Within PBEsol, C diffusion along the coincidence interface of Ru(0001) with N-terminated wurtzite AlN(000-1) (matched at 4:3 surface cells, rotated by 30°, AlN strained by 0.5% and 0.5%) (remark: the same calculation in r2SCAN missed its lab check; an idealized interface) is found to have an energy of the substitutional C above the most stable state of C there of 0.82 eV and an energy of the interstitial C above the most stable state of C there of 0.00 eV.